Ag1 Si2 Sr1 Zn1 (space group I-4m2) was studied in r²SCAN, where its ρ_0λ along c equals 20.50 10⁻¹⁶ Ω m².
P2 Sc1 Ti2 Zr1 (space group I4mm) was studied in PBEsol+DMFT, where its largest long-lived d-shell local moment in the paramagnetic state equals 0.211 μ_B, its max. d-shell μ_inst equals 1.646 μ_B and its effective mass enhancement equals 1.151.
chalcopyrite AgAlTe2 was studied in GGA-PBEsol (remark: doubtful), where its mean electronic dielectric constant ε_∞ equals 9.122 and its polarization-averaged long-wavelength refractive index equals 3.020.
Gd3 Rh1 Zn2 (space group P4/mmm) was studied in HSE06, where its formation energy per atom equals -0.50 eV per atom.
GaAlAsSb (space group Pmm2) (-1.5% biaxial strain in the (001) plane) was studied in r²SCAN, where its lowest ω_opt(Γ) (< 0 if imaginary) equals 75.60 cm⁻¹, its average lattice thermal conductivity at room temperature equals 39.83 W/(m K) and its average lattice thermal conductivity of the isotopically pure crystal at room temperature equals 40.57 W/(m K).
Within HSE06, MgZnSSe (space group Pmm2) (+1% biaxial strain in the (001) plane) is found to have a calculated lowest direct bandgap of 3.136 eV, an E_strained − E_unstrained of 0.869 meV atom⁻¹ and an average of the two in-plane principal stresses (tension taken as positive) of 0.661 GPa.
Li1 N2 V1 (space group I-42d) was studied in HSE06, where its volume per atom equals 11.1 Å³ per atom.
Al1 In1 N3 Sc1 (space group P3m1) (ε_[1-100] = -2.25%, uniaxial) was studied in GGA-PBEsol, where its lowest ω_opt(Γ) (< 0 if imaginary) equals 129.2 cm⁻¹, its average lattice thermal conductivity at room temperature equals 10.17 W/(m K), its phonon thermal conductivity perpendicular to the c-axis at room temperature equals 10.96 W/(m K), its lattice thermal conductivity in the c direction at room temperature equals 8.600 W/(m K) and its average lattice thermal conductivity of the isotopically pure crystal at room temperature equals 10.18 W/(m K).
Al1 V1 Zn2 (space group P4/mmm) was studied in PET-OMAD-S (machine-learned potential), where its c44 equals 91.20 GPa, its VRH Poisson's ratio equals 0.247, its speed of sound (longitudinal, polycrystalline) equals 6.074 km s⁻¹, its polycrystalline transverse sound velocity equals 3.521 km s⁻¹ and its Debye temperature (elastic) equals 487.6 K.
Al1 Sn1 Ti2 (space group I-4m2) was studied in optPBE-vdW, where its volume per atom equals 18.0 Å³ per atom.
Ag5 F8 In1 (space group I-4) was studied in r²SCAN, where its volume per atom equals 13.2 Å³ per atom.
PrMn2SiGe (space group Cmcm) was studied in GGA-PBEsol (remark: doubtful), where its formation energy per atom equals -0.53 eV per atom.
In3 N7 Sc4 (space group R3m) was studied in r²SCAN, where its lowest ω_opt(Γ) (< 0 if imaginary) equals 67.19 cm⁻¹, its mean electronic dielectric constant ε_∞ equals 8.557 and its polarization-averaged long-wavelength refractive index equals 2.925.
Co1 Mo1 (space group P4/mmm) (under biaxial strain of +1% in the (001) plane) was studied in LDA, where its lowest ω_opt(Γ) (< 0 if imaginary) equals 181.1 cm⁻¹.
Within r²SCAN, HgCuSe2 (space group P3m1) (remark: without LO-TO splitting) is found to have a top zone-centre optical mode of 202 cm⁻¹.
Ni4Al3In5 (space group P-43m) was studied in HSE06, where its calculated bandgap equals 0.00 eV.
Ge1 Ni1 Sc1 (space group Pnma) was studied in GGA-PBEsol, where its formation energy per atom equals -0.88 eV per atom.
Within GGA-PBEsol, Hf1 N2 Sc2 (space group Immm) is found to have an average DOS within approximately ±0.2 eV of the Fermi level of 0.505 states/eV per atom, a G_Hill of 110.9 GPa, a Young's modulus (Voigt–Reuss–Hill average) of 272.7 GPa, an isotropically averaged Drude plasma energy of 4.214 eV, a ⟨ρλ⟩ (orientational average) of 12.63 10⁻¹⁶ Ω m² and a VRH Poisson's ratio of 0.230.
VTaCB (space group P-6m2) was studied in BEEF-vdW, where its volume per atom equals 12.7 Å³ per atom.
Ac1 In1 O4 Sr1 (space group I4mm) was studied in r²SCAN, where its formation energy per atom equals -2.79 eV per atom.
Al3 As3 Ga1 Sb1 (space group Cm) (-1.5% biaxial strain in (100), no Poisson relaxation) was studied in WC, where its calculated bandgap equals 0.82 eV.
Within r²SCAN, Mn1 Ni3 S4 (space group P-43m) (under biaxial strain of -0.75% in the (110) plane) is found to have a lowest ω_opt(Γ) (< 0 if imaginary) of 124.8 cm⁻¹.
Ca1 Pb1 Sr2 Te4 (space group P2/m) (ε = +1.5% along [001], all other strain components zero) was studied in HSE06, where its calculated bandgap equals 2.76 eV.
Au1 Cl1 Rb2 (space group R-3m) was studied in GGA-PBEsol, where its K_0 equals 14 GPa.
Au2 Pt1 (space group C2/m) (ε_[100] = +2.4%, uniaxial) was studied in r²SCAN (remark: doubtful), where its E_strained − E_unstrained equals 1.589 meV atom⁻¹.
Bi1 O6 Sc1 Zn2 (space group R3) was studied in LDA, where its volume per atom equals 11.4 Å³ per atom.
MnP-type WP (space group Pnma) (+4.5% biaxial strain in the (001) plane) was studied in HSE06 (remark: without LO-TO splitting), where its top zone-centre optical mode equals 416 cm⁻¹.
Within vdW-DF-C09, Pt1 Si2 (space group Fm-3m) is found to have an average DOS within approximately ±0.2 eV of the Fermi level of 0.308 states/eV per atom and a mean Fermi velocity ⟨v_F⟩ of 6.783 10⁵ m/s.
Within r²SCAN, Bi4 Pd3 Pt1 Sc4 (space group P-43m) (remark: doubtful: so small a gap may close between the k-points) is found to have a calculated bandgap of 0.03 eV.
Ag2 Li2 Se4 Ti1 (space group C222) was studied in GGA-PBEsol, where its lowest ω_opt(Γ) (< 0 if imaginary) equals -146.9 cm⁻¹.
Within r²SCAN, O2 Ra1 (space group C2/m) is found to have a formation energy per atom of -1.97 eV per atom.
Within r²SCAN, A15 Mo3Pt (space group Pm-3n) is found to have a K_0 of 285 GPa.